Calculations on the neutral v(Ni) defect (site 1 of 5) in MnNi14As (space group P4/mmm, tetragonal) (cell size N_atoms = 32) with PBEsol+DMFT yield a largest lasting moment of a d shell in the paramagnet of 3.502 μB and a largest instantaneous moment of a d shell of 3.670 μB.

Calculations on TiNb2Cu (space group P4mm, tetragonal) with PBEsol+DMFT yield a largest lasting moment of a d shell in the paramagnet of 0.157 μB, a largest instantaneous moment of a d shell of 1.769 μB and a mass enhancement of the quasiparticles of 1.134.

With PBEsol+DMFT, we obtain for Cr2Ag2SbS6 (space group C2/m, monoclinic) a largest lasting moment of a d shell in the paramagnet of 2.923 μB and a largest instantaneous moment of a d shell of 3.176 μB.

With PBEsol+DMFT, we obtain for LaFe2PN (space group Cmcm, orthorhombic) a largest lasting moment of a d shell in the paramagnet of 0.601 μB, a largest instantaneous moment of a d shell of 1.927 μB and a mass enhancement of the quasiparticles of 1.710.